Formula; Space group; Method; E_form [eV/atom]
monoclinic barium bismuthate; C2/m, #12; r2SCAN meta-GGA; -2.00